Calculated properties

When a gain peak (mostly the antisymmetric C-H stretch of CH3 bonded to C) in the infrared difference spectrum (after less before, reacting groups only, field normal to the surface, 20 cm-1 line width) of the step O-H* + SiMe3(NEt2) → O-SiMe2(NEt2)* + CH4 on amorphous SiO2 with 4.1 OH per nm² (1.5 nm² cell) is calculated with r2SCAN+rVV10 (remark: not checked against measurements; one small patch, and a learned potential made the glass; the product may have lower forms), the IR band strength gained per cell, quoted for a single line with the same peak height is 19 km/mol.